DFT (PBEsol) run on ZnTe (P63mc), -1% uniaxial strain along [0001] finished: average Poisson strain = 0.236 %
PET-OMAD-S (machine-learned potential) run on Li2PbNP (P4/mmm) finished: E_f = -0.02 eV/atom